Calculated properties

When monoclinic HOScSe (space group No. 11) is calculated with WC (remark: doubtful: it includes the strain energy of another functional's geometry), the ΔE_f is -1.9 eV atom⁻¹.